First-principles data

[DFT (LDA)] bilayer of α-In2Se3-type In2S3 (fourfold side down) midway between AbBcA BcCaB and AbBcA CaAbC stacking, anion positions in capital letters, lowest atomic plane first (remark: not checked against measurements; rough, as the gap is nearly or fully closed; a layer's own planes slip at some shifts, so it may keep its form only by symmetry): energy relative to AbBcA BcCaB stacking = 22.80 meV per unit cell, vertical separation between the closest atomic planes of neighboring layers = 2.954 Å, electrostatic potential of the top vacuum region relative to the bottom one = -2705.9 mV
[r²SCAN+rVV10] bilayer of α-In2Se3-type Ga2S3 (fourfold side down) with its upper layer shifted 5/12 of the cell's long diagonal from AbBcA AbBcA stacking, sites lettered from the bottom, anions in capitals, AbBcA BcCaB is at 1/3 (remark: not checked against measurements): energy relative to AbBcA BcCaB stacking = 7.99 meV per unit cell, vertical separation between the closest atomic planes of neighboring layers = 3.213 Å, electrostatic potential of the top vacuum region relative to the bottom one = -3139.6 mV
[optB86b-vdW] a bilayer of α-In2Se3-type Ga2Se3 (fourfold side down) midway between AbBcA BcCaB and AbBcA CaAbC stacking, sites lettered from the bottom, anions in capitals (remark: not checked against measurements; rough, as the gap is nearly or fully closed; sensitive to the choice of valence shells): energy relative to AbBcA BcCaB stacking = 21.67 meV per unit cell, vertical separation between the closest atomic planes of neighboring layers = 3.283 Å